Simulation summary

formula & symmetry & theory & mass per unit volume [g cm⁻³] & ΔE vs. competing phases [meV/atom] & cohesive energy E$_{c}$ [eV/atom] & DOS at E$_{F}$ [per eV per atom] \\
\hline
AgMn$_{5}$As$_{2}$ & I4/mmm, No. 139 & r2SCAN+rVV10 & 7.13 & 162 & 3.45 & 0.49 \\